{"compound": "rhombohedral SrAg2PbCl6", "space_group": "R-3", "method": "DFT-HSE06", "calculated energy gap [eV]": 4.57}